We ran r²SCAN on Ac₃Ir₇B₂ (space group R3̄m) and found that its surface energy of the lowest termination of the easiest face is 1.28 J/m² and its work function of the lowest termination of the easiest face is 2.31 eV.
We ran r2SCAN+rVV10 on CrBrClF (space group P1̄) and found that its exfoliation energy is 12.0 meV/Å² and its exfoliation energy without the dispersion term is 2.0 meV/Å².
When TlAl₄P₃S₂ (space group P4̄m2) is calculated with rev-vdW-DF2, the volume is 21.8 Å³ per atom.
We ran r2SCAN+rVV10 on AgCu₃Cl₄ (space group P4̄3m) and found that its density is 4.46 g/cm³, its energy above competing phases is 72 meV/atom and its cohesive energy is 3.17 eV/atom.
When Tl2SrXeS2 (space group R-3m) is calculated with HSE06, the calculated least direct gap is 2.88 eV.
We ran r²SCAN on YZnAsO (space group P4/nmm) and found that its static permittivity that screens a point charge is 24.9.
When LiBa₂LuSi₂ (space group Pmc2₁) is calculated with r2SCAN+rVV10, the magnetic moment is 0.00 μB per atom.
We ran PBE on L21 ThAu₂In and found that its density is 13.27 g/cm³, its energy above competing phases is -72 meV/atom, its cohesive energy is 4.32 eV/atom and its states at Fermi level is 0.52 per eV per atom.
When rock-salt BaS (space group Fm-3m) is calculated with the study of doping limits (r2SCAN, against HSE06's band edges), the p-type doping limit above the valence-band top is -0.10 eV and the n-type doping limit below the conduction-band bottom is -1.57 eV.
We ran VASP (PBEsol with hybrid band edges) on germanium–silicon with 30% silicon content, grown at 700 °C and doped with gallium to 10^20.35 atoms/cm³ and found that its log10 of the holes per cm³ is 20.35 and its acceptor level is 0.0186 eV.
We ran our DFT code (PBEsol) on Si: the Si(001) surface with 3 N and 2 O added, structure 5f9b7d and found that its energy from the start is 0.41 eV.
When δ-YH2 (space group Fm-3m) is calculated with r²SCAN, the density is 4.29 g/cm³, the cohesive energy is 3.73 eV/atom and the states at Fermi level is 0.217 per eV per atom. Experimentally, YH2 (Fm-3m) has a density of 4.41 g/cm³.
We ran r2SCAN+rVV10 on LiLa2Th2Te5 (space group R-3m) and found that its formation energy is -1.47 eV per atom.
When LaOsIrP2 (space group P4/nmm) is calculated with r²SCAN, the calculated band gap is 0.00 eV.
We ran r²SCAN on V2B3 (space group Cmcm) and found that its magnetic moment is 0.00 μB per atom.
We ran rev-vdW-DF2 on Ti₂BBr₂ (space group R3̄m) and found that its magnetic moment is 0.00 μB per atom.
We ran PBEsol on Ba₃Mg₂ (space group P4/mbm) and found that its formation energy is 0.01 eV per atom.
We ran r²SCAN on AcInGe (space group P3m1) and found that its magnetic moment is 0.00 μB per atom.
When LaNiSi (space group Pnma) (NSP calculation) is calculated with r²SCAN, the volume is 18.6 Å³ per atom.
We ran PBE on PaC (space group Fm-3m) and found that its magnetic moment is 0.00 μB per atom.
When a (001)-oriented surface of Y₂H₃S (space group P4/nmm) is calculated with r2SCAN+rVV10, the work function is 4.10 eV.
We ran r²SCAN on Li16Ga15AlO32 (space group R-3m) and found that its formation energy is -2.22 eV per atom.
We ran r²SCAN on interstitial H in La2NiIn (space group Cmcm) and found that its binding energy of one added H atom is 1.16 eV, its volume that one added H atom takes up is 4.4 Å³ and its change of the cell's net moment with one H atom added is -0.68 μB.
We ran r²SCAN on a (112)-oriented surface of NbPtSi (space group Pnma) and found that its work function is 4.72 eV.
When HfO2: monoclinic HfO2 with 1 C, 1 N and 1 H added, and 1 O removed, structure eeee02 is calculated with our DFT code (PBEsol), the energy from the start is -5.82 eV.
When spinel Y2CdS4 (space group Fd-3m) is calculated with r2SCAN+rVV10, the formation energy is -1.95 eV per atom.
We ran PBEsol on a 1.15-µm-thick Al₃InAs₄ layer doped at 1 × 10¹⁵ cm⁻³ and found that its energy above the binaries is 8.6 meV per atom.
When ThRhGeSi2 (space group I4mm) is calculated with r²SCAN, the formation energy is -0.77 eV per atom.
We ran r2SCAN+rVV10 on RbCdPO₄ (space group P6₃) and found that its density is 4.19 g/cm³ and its cohesive energy is 4.66 eV/atom.
When ZrNiP (space group P63/mmc) is calculated with r²SCAN, the formation energy is -1.25 eV per atom.
We ran HSE06 on Sc₂CI₂ (space group R3̄m) and found that its calculated least direct gap is 1.91 eV.
We ran VASP (PBE) on Cd in a 1000 nm thick Ga₁₈In₁₈N₃₆ layer doped to 1 × 10¹⁷ cm⁻³ and found that its level above the valence edge is 0.2221 eV, its log10 of the SRH lifetime is -4.63 s and its solar efficiency is 22.9 %.